Relaxed structures from a DFT study of these cases:
- a Si dangling bond (backed by two C and one N) with added NH2 near the interface of nitrided SiO2 on 4H-SiC(11-20)
- a Si dangling bond (backed by two C and one N) near the interface of nitrided SiO2 on 4H-SiC(11-20)

They can include metastable forms and reference structures, such as a clean host or a free molecule. Learned potentials proposed many of the starting structures, and made any amorphous part.

A periodic cell (C68H5N13O60Si107), relaxed in HSE06:
253
Lattice="10.6618 0 0 0 10.0772 0 0.2082 1.0451 27.3764" pbc="T T T"
Si 2.634 0.169 0.616
C 2.724 2.13 0.583
Si 8.014 0.403 0.743
Si 0.951 2.882 0.657
Si 9.952 5.387 0.695
Si 6.2 7.815 0.729
C 6.304 9.689 0.719
Si 6.264 2.852 0.803
Si 4.593 5.283 0.8
Si 0.939 7.843 0.788
N 7.848 2.15 0.93
N 0.875 4.643 0.869
N 6.213 4.602 0.918
N 4.631 7.033 0.927
N 10.016 7.134 0.918
N 1.007 9.604 0.871
C 0.041 2.127 2.146
C 8.936 4.667 2.135
C 3.621 9.657 2.14
Si 0.077 0.238 2.186
Si 5.378 0.262 2.215
Si 3.583 2.742 2.217
Si 8.911 2.776 2.19
C 3.583 4.64 2.235
Si 1.82 5.272 2.216
Si 7.167 5.282 2.213
C 1.88 7.152 2.231
C 7.211 7.169 2.164
Si 3.651 7.75 2.222
Si 8.985 7.797 2.194
C 8.965 9.699 2.167
C 5.346 2.144 2.261
Si 2.722 0.216 3.719
Si 8.072 0.247 3.742
C 2.693 2.115 3.737
Si 0.919 2.75 3.731
Si 9.825 5.282 3.733
Si 6.303 7.797 3.741
C 0.942 9.685 3.75
C 6.29 9.689 3.738
C 8.065 2.149 3.76
Si 6.273 2.765 3.773
C 0.936 4.643 3.756
C 6.287 4.659 3.769
Si 4.498 5.273 3.772
C 4.523 7.173 3.776
C 9.836 7.183 3.758
Si 0.962 7.792 3.762
Si 0.063 0.239 5.288
Si 5.397 0.238 5.278
C 0.051 2.132 5.28
C 5.383 2.133 5.295
Si 3.602 2.749 5.28
Si 8.941 2.76 5.295
C 3.607 4.639 5.296
C 8.942 4.65 5.277
Si 1.831 5.272 5.289
Si 7.169 5.282 5.296
C 1.848 7.169 5.291
C 7.181 7.176 5.28
Si 3.625 7.795 5.296
Si 8.954 7.799 5.29
C 3.618 9.684 5.269
C 8.949 9.688 5.282
C 2.719 2.131 6.822
C 8.05 2.136 6.83
Si 0.944 2.755 6.816
Si 6.274 2.76 6.826
C 0.946 4.644 6.823
C 6.278 4.649 6.828
Si 4.502 5.275 6.827
Si 9.835 5.279 6.816
C 4.511 7.171 6.83
C 9.843 7.173 6.821
Si 0.956 7.795 6.821
Si 6.286 7.798 6.814
C 0.952 9.684 6.827
C 6.282 9.686 6.815
Si 2.726 10.315 6.815
Si 8.059 10.319 6.82
C 1.847 7.171 8.348
C 7.179 7.174 8.344
Si 5.393 10.319 8.349
C 5.384 2.135 8.354
C 10.718 2.131 8.352
Si 3.61 2.757 8.362
Si 8.942 2.757 8.365
C 3.612 4.646 8.359
C 8.944 4.646 8.353
Si 1.836 5.277 8.354
Si 7.171 5.281 8.357
Si 3.621 7.797 8.362
Si 8.953 7.797 8.351
C 3.616 9.687 8.356
C 8.95 9.686 8.355
Si 0.064 10.316 8.368
C 2.719 2.133 9.906
C 8.048 2.135 9.902
Si 0.939 2.752 9.89
Si 6.273 2.762 9.886
C 0.945 4.641 9.886
C 6.279 4.65 9.891
Si 4.506 5.279 9.889
Si 9.831 5.274 9.89
C 4.519 7.176 9.897
C 9.848 7.169 9.879
Si 0.963 7.793 9.88
Si 6.294 7.8 9.877
C 0.955 9.682 9.914
C 6.286 9.688 9.877
Si 2.731 10.314 9.901
Si 8.062 10.319 9.893
C 5.391 2.147 11.416
C 10.71 2.126 11.418
Si 3.602 2.762 11.447
C 8.93 4.64 11.432
C 3.626 4.654 11.423
Si 1.841 5.265 11.414
Si 7.158 5.284 11.427
C 1.861 7.171 11.397
C 7.186 7.182 11.403
Si 3.64 7.796 11.438
Si 8.972 7.8 11.41
C 3.622 9.693 11.444
C 8.948 9.691 11.431
Si 5.408 10.324 11.408
Si 8.927 2.744 11.453
Si 10.725 10.308 11.463
Si 9.851 5.286 12.937
C 9.899 7.172 12.932
Si 1.004 7.786 12.947
C 6.306 9.695 12.95
C 2.673 2.139 13.021
C 8.037 2.132 13.035
Si 0.898 2.715 12.98
Si 6.264 2.766 12.973
C 0.935 4.621 12.953
C 6.272 4.659 13.004
Si 4.487 5.285 12.981
C 4.564 7.169 13.004
Si 6.33 7.798 12.96
Si 2.713 10.332 12.986
Si 8.084 10.307 12.998
C 0.96 9.672 13.059
N 5.224 2.135 14.241
N 2.019 7.098 14.206
N 10.584 1.997 14.274
N 3.493 4.619 14.29
N 7.338 7.141 14.251
N 9.021 9.584 14.335
Si 1.884 5.367 14.382
Si 7.254 5.386 14.44
Si 8.949 7.82 14.407
Si 5.344 10.452 14.361
Si 9.023 2.783 14.535
Si 3.644 2.868 14.452
C 9.008 4.681 14.523
Si 3.588 7.813 14.46
C 3.649 9.678 14.463
Si 10.614 10.333 14.542
H 3.138 10.036 15.366
O 6.293 10.092 15.61
O 0.923 5.162 15.702
O 9.661 7.125 15.714
O 6.472 4.949 15.789
Si 9.989 5.516 15.89
O 4.144 7.292 15.897
O 3.146 2.519 15.984
N 8.495 2.309 16.063
O 0.443 9.919 16.073
H 8.361 1.337 16.278
H 7.915 2.902 16.63
O 4.14 4.672 17.091
Si 5.72 5.027 17.194
Si 6.3 9.966 17.19
Si 3.299 3.33 17.395
O 9.536 5.115 17.389
Si 4.577 7.533 17.428
O 5.06 9.056 17.631
O 7.706 9.338 17.61
Si 0.523 9.969 17.708
O 6.274 1.342 17.837
O 5.798 6.527 17.77
O 1.864 3.594 18.053
O 0.433 1.426 18.154
O 6.393 3.936 18.175
O 1.92 9.375 18.266
O 4.156 2.547 18.536
O 3.374 7.275 18.47
O 10.031 9.175 18.538
Si 5.76 2.556 18.731
Si 0.922 2.684 19.007
Si 9.852 5.039 18.967
Si 8.492 9.304 19.015
O 0.422 6.031 19.332
Si 2.715 8.463 19.345
O 10.274 3.541 19.395
O 7.882 8.047 19.819
O 8.593 5.512 19.878
O 8.23 10.617 19.936
O 3.921 9.261 20.06
O 6.274 2.366 20.231
O 1.771 2.241 20.303
O 1.765 7.886 20.521
Si 0.641 6.765 20.759
Si 8.416 6.867 20.767
Si 7.172 1.229 20.958
O 9.883 7.381 21.244
O 6.11 10.166 21.429
Si 4.533 9.775 21.457
O 3.71 1.037 21.781
Si 2.333 1.859 21.751
O 1.017 5.691 21.913
O 7.447 6.617 22.025
O 8.019 1.977 22.12
O 1.169 0.993 22.483
O 4.298 8.608 22.547
O 2.677 3.162 22.651
O 9.66 4.114 22.665
Si 8.3 3.28 23.049
O 6.983 4.228 22.957
Si 10.828 5.143 23.18
Si 6.828 5.808 23.297
O 5.296 6.326 23.557
Si 4.932 7.9 23.847
O 10.179 6.356 23.997
O 6.386 8.54 24.071
Si 1.018 10.854 24.077
Si 2.323 3.391 24.21
O 1.196 4.528 24.249
O 10.131 10.738 24.447
O 1.895 9.595 24.535
O 8.557 2.782 24.572
O 7.686 5.997 24.667
O 1.655 2.059 24.831
O 7.558 10.52 25.03
O 3.596 3.754 25.115
Si 9.093 6.662 25.129
O 3.996 8.239 25.135
O 8.881 8.259 25.059
Si 8.885 1.337 25.204
Si 7.427 8.934 25.212
Si 2.839 9.183 25.778
Si 4.045 3.996 26.643
O 9.532 6.132 26.594
O 6.905 8.404 26.637
O 3.384 10.495 26.627
O 9.159 1.331 26.789
H 0.421 3.618 26.796
O 1.884 8.377 26.805
O 5.594 3.475 26.852
O 4.117 5.62 26.869
H 5.973 11.08 27.205

A periodic cell (C68H5N13O60Si107, charge +1, net moment 1 μB), relaxed in HSE06:
253
Lattice="10.6618 0 0 0 10.0772 0 0.2082 1.0451 27.3764" pbc="T T T"
Si 2.634 0.17 0.602
C 2.724 2.131 0.577
Si 0.952 2.883 0.645
Si 8.016 0.405 0.73
Si 9.952 5.388 0.683
Si 6.201 7.816 0.716
C 6.304 9.69 0.712
Si 6.265 2.854 0.793
Si 4.593 5.285 0.789
Si 0.94 7.844 0.777
N 7.847 2.151 0.929
N 0.874 4.643 0.866
N 6.212 4.603 0.915
N 4.633 7.034 0.926
N 10.018 7.135 0.915
N 1.009 9.604 0.868
C 0.041 2.128 2.142
C 8.936 4.669 2.131
C 3.621 9.658 2.135
Si 0.077 0.239 2.175
Si 5.377 0.264 2.203
Si 3.581 2.744 2.205
Si 8.911 2.778 2.181
C 3.583 4.641 2.231
Si 1.819 5.274 2.206
Si 7.167 5.285 2.203
C 1.88 7.153 2.227
C 7.211 7.171 2.16
Si 3.651 7.752 2.211
Si 8.985 7.799 2.183
C 8.965 9.701 2.163
C 5.346 2.145 2.257
Si 2.723 0.218 3.708
Si 8.073 0.249 3.73
C 2.694 2.117 3.733
Si 0.917 2.752 3.721
Si 9.822 5.284 3.722
Si 6.304 7.799 3.73
C 0.942 9.686 3.747
C 6.29 9.691 3.733
C 8.065 2.151 3.757
Si 6.271 2.768 3.764
C 0.937 4.644 3.753
C 6.288 4.661 3.766
Si 4.495 5.275 3.762
C 4.523 7.174 3.773
C 9.836 7.183 3.754
Si 0.962 7.794 3.752
Si 0.065 0.241 5.28
Si 5.399 0.24 5.269
C 0.051 2.133 5.277
C 5.383 2.134 5.292
Si 3.597 2.751 5.273
Si 8.936 2.763 5.289
C 3.608 4.64 5.293
C 8.944 4.652 5.275
Si 1.826 5.274 5.282
Si 7.164 5.286 5.289
C 1.847 7.169 5.289
C 7.181 7.177 5.277
Si 3.627 7.798 5.288
Si 8.956 7.802 5.283
C 3.617 9.686 5.267
C 8.948 9.689 5.279
C 2.719 2.132 6.821
C 8.051 2.137 6.829
Si 0.936 2.758 6.814
Si 6.267 2.763 6.823
C 0.947 4.645 6.822
C 6.28 4.65 6.827
Si 4.495 5.278 6.824
Si 9.829 5.282 6.813
C 4.51 7.172 6.829
C 9.842 7.174 6.819
Si 0.959 7.798 6.818
Si 6.288 7.802 6.81
C 0.95 9.685 6.827
C 6.28 9.688 6.813
Si 2.728 10.318 6.811
Si 8.061 10.322 6.815
C 1.846 7.171 8.348
C 7.177 7.175 8.344
Si 5.395 10.323 8.35
C 5.385 2.137 8.354
C 10.718 2.132 8.352
Si 3.602 2.76 8.364
Si 8.934 2.76 8.367
C 3.613 4.648 8.359
C 8.946 4.647 8.354
Si 1.829 5.279 8.357
Si 7.164 5.284 8.359
Si 3.624 7.8 8.364
Si 8.956 7.8 8.353
C 3.614 9.688 8.356
C 8.948 9.687 8.355
Si 0.066 10.318 8.37
C 2.718 2.135 9.908
C 8.048 2.137 9.904
Si 0.933 2.754 9.896
Si 6.267 2.764 9.891
C 0.945 4.643 9.888
C 6.28 4.652 9.892
Si 4.5 5.282 9.895
Si 9.825 5.276 9.897
C 4.518 7.177 9.899
C 9.847 7.17 9.88
Si 0.965 7.796 9.887
Si 6.296 7.803 9.883
C 0.953 9.684 9.916
C 6.284 9.69 9.878
Si 2.732 10.317 9.908
Si 8.064 10.322 9.899
C 5.39 2.149 11.418
C 10.71 2.128 11.421
C 8.93 4.642 11.435
C 3.626 4.656 11.425
Si 1.837 5.267 11.423
Si 7.154 5.287 11.435
C 1.86 7.172 11.4
C 7.186 7.183 11.405
Si 3.641 7.798 11.448
Si 8.973 7.803 11.419
C 3.621 9.695 11.447
C 8.948 9.693 11.433
Si 5.409 10.327 11.417
Si 8.924 2.746 11.462
Si 3.598 2.764 11.456
Si 10.726 10.31 11.474
Si 9.849 5.288 12.948
C 9.899 7.174 12.936
C 2.672 2.142 13.024
C 8.037 2.134 13.038
Si 0.896 2.717 12.99
Si 6.263 2.768 12.981
C 0.934 4.623 12.957
C 6.272 4.661 13.006
Si 4.486 5.288 12.991
C 4.563 7.171 13.007
Si 1.004 7.788 12.957
Si 6.329 7.801 12.969
C 6.305 9.697 12.952
Si 2.712 10.335 12.996
Si 8.083 10.309 13.009
C 0.959 9.674 13.063
N 5.222 2.135 14.241
N 2.021 7.1 14.208
N 10.581 1.997 14.276
N 3.491 4.62 14.29
N 7.339 7.142 14.253
N 9.022 9.584 14.335
Si 1.884 5.369 14.392
Si 8.948 7.822 14.418
Si 5.346 10.453 14.372
Si 9.021 2.786 14.546
Si 3.645 2.87 14.464
C 9.007 4.683 14.527
Si 7.253 5.387 14.45
Si 3.589 7.815 14.472
C 3.649 9.681 14.468
Si 10.615 10.334 14.555
H 3.141 10.037 15.373
O 6.3 10.089 15.609
O 0.921 5.162 15.704
O 9.664 7.125 15.717
O 6.465 4.948 15.789
Si 9.988 5.516 15.902
O 4.15 7.288 15.897
O 3.145 2.517 15.987
N 8.483 2.317 16.067
O 0.446 9.914 16.073
H 8.385 1.352 16.324
H 7.944 2.925 16.658
O 4.14 4.667 17.088
Si 5.719 5.023 17.202
Si 6.306 9.965 17.193
Si 3.299 3.328 17.405
O 9.529 5.111 17.393
Si 4.58 7.531 17.434
O 5.064 9.054 17.625
O 7.714 9.34 17.607
Si 0.526 9.965 17.716
O 6.274 1.343 17.831
O 5.8 6.524 17.771
O 0.426 1.426 18.144
O 1.86 3.59 18.051
O 6.397 3.932 18.175
O 1.927 9.378 18.266
O 4.158 2.545 18.541
O 3.371 7.273 18.465
O 10.035 9.167 18.538
Si 5.763 2.551 18.735
Si 0.918 2.679 19.006
Si 9.849 5.035 18.975
Si 8.496 9.299 19.018
O 0.419 6.028 19.331
Si 2.717 8.461 19.347
O 10.27 3.536 19.394
O 7.881 8.041 19.814
O 8.588 5.507 19.881
O 8.234 10.613 19.935
O 3.929 9.252 20.057
O 6.279 2.36 20.232
O 1.77 2.229 20.296
O 1.763 7.885 20.518
Si 0.64 6.763 20.759
Si 8.414 6.864 20.769
Si 7.176 1.222 20.961
O 9.882 7.378 21.243
O 6.115 10.159 21.43
Si 4.537 9.77 21.455
Si 2.335 1.851 21.743
O 3.712 1.033 21.774
O 1.019 5.689 21.911
O 7.444 6.617 22.026
O 8.023 1.969 22.123
O 1.171 0.987 22.478
O 4.296 8.606 22.547
O 2.676 3.157 22.642
O 9.661 4.111 22.661
Si 8.302 3.277 23.045
O 6.984 4.223 22.956
Si 10.83 5.139 23.176
Si 6.827 5.802 23.294
O 5.295 6.321 23.559
Si 4.934 7.896 23.842
O 10.183 6.351 23.996
O 6.387 8.539 24.068
Si 1.02 10.85 24.07
Si 2.322 3.385 24.199
O 1.196 4.521 24.247
O 10.134 10.732 24.447
O 1.895 9.589 24.532
O 8.56 2.781 24.572
O 7.684 5.993 24.666
O 1.661 2.052 24.827
O 7.561 10.518 25.04
O 3.596 3.75 25.107
Si 9.092 6.657 25.119
O 4.002 8.234 25.137
O 8.884 8.256 25.059
Si 8.889 1.335 25.197
Si 7.431 8.93 25.204
Si 2.843 9.178 25.767
Si 4.045 3.996 26.629
O 9.528 6.129 26.592
O 6.909 8.399 26.634
O 3.386 10.49 26.625
O 9.166 1.334 26.786
O 5.593 3.474 26.849
H 0.417 3.616 26.79
O 1.891 8.374 26.804
O 4.115 5.619 26.866
H 5.976 11.079 27.196
